Ti₂GeC MAX phase(0001) (P6₃/mmc), Ge termination above Ti by r2SCAN => vacuum work function 5.54 eV
Cs₂P₃(110) (Fmmm), Cs termination above 2 P by r²SCAN+rVV10 => theoretical surface bandgap Eg 1.01 eV
LuTlSe₂(011̄2) (R3̄m), Se termination above TlLu by r²SCAN+rVV10 => out-of-plane displacement of outer selenium atoms (positive away from the slab centre) -0.02 Å
BaTi₂O₅ (BT2) (C2/m), (010) face, BaTi₂O₅ termination above BaTi₂O₅, from the bulk band edges by HSE06 => electron affinity (EA) 2.68 eV
TiB (Pnma), dilute Ni solute by r2SCAN (remark: it replaces B; with a chemical potential of -1.79 eV for the replaced atom) => solution energy relative to the elemental solute 0.81 eV
Au₂SrS₂ (I4₁/amd), Cl(S) defect by HSE06 => (−1/+1) transition level above the valence band 1.34 eV, (−1/+1) transition level below the conduction band 1.08 eV
AuGeAs (C2), Va(Ge) defect, optimal growth conditions for forming the defect by r²SCAN with HSE06 band edges (remark: further charges may be stable) => defect formation energy at the valence band maximum (q = 0) 1.96 eV, defect formation energy at the valence band maximum (q = -1) 2.36 eV, defect formation energy at the valence band maximum (q = -2) 2.87 eV, defect formation energy at the valence band maximum (q = -3) 3.74 eV, defect formation energy at the valence band maximum (q = -4) 4.70 eV
4H-stannic sulfide (P6₃mc), Al(Sn) defect by r²SCAN+rVV10 with HSE06 band edges => E_ZPL (electron capture, initial charge 0) 1.40 eV, reorganisation energy λ for electron capture by a centre of charge 0 0.62 eV, ⟨ħω⟩ (e⁻ capture, initial q = 0) 31 meV, lower limit on the Huang–Rhys factor for electron capture by a center of charge 0 20.3, classical electron capture barrier ΔEb (initial charge 0) 0.24 eV, emission peak energy for radiative electron capture in charge state 0 0.78 eV
Al₃GaN₄(110) (Pmn2₁), GaN termination above AlN by r2SCAN => out-of-plane displacement of outer nitrogen atoms (positive away from the slab centre) -0.02 Å, out-of-plane displacement of outer gallium atoms (positive away from the slab centre) -0.21 Å
CsScMo₂O₈ (cesium scandium double molybdate) (P3̄m1), Va(O) defect, Wyck. 6i, x/a = 0.17, y/b = 0.83, z/c = 0.35 by r²SCAN with HSE06 band edges (remark: further charges may be stable) => ZPL energy for hole capture by the +1 charge state 2.90 eV, lattice relaxation energy for hole capture by the +1 charge state 1.05 eV, mean phonon energy ħω for hole capture at q = +1 79 meV, classical barrier for nonradiative hole capture in charge state +1 0.81 eV, peak photon energy emitted if hole capture by the +1 charge state is radiative 1.85 eV, full width at half maximum of the emission band at room temperature for hole capture at charge +1 0.71 eV
MgY₂Se₄ spinel, Mgᵢ defect, optimal growth conditions for forming the defect by r²SCAN+rVV10 with HSE06 band edges (remark: further charges may be stable) => defect formation energy E^f for a mid-gap Fermi level -0.56 eV
CdHgO₂ (R3̄m), Hgᵢ defect by r²SCAN with HSE06 band edges (remark: further charges may be stable) => ZPL energy for hole capture by the 0 charge state 1.16 eV, lattice relaxation energy for hole capture by the 0 charge state 0.27 eV, mean phonon energy ħω for hole capture at q = 0 31 meV, classical barrier for nonradiative hole capture in charge state 0 0.74 eV, peak photon energy emitted if hole capture by the 0 charge state is radiative 0.89 eV, full width at half maximum of the emission band at room temperature for hole capture at charge 0 0.29 eV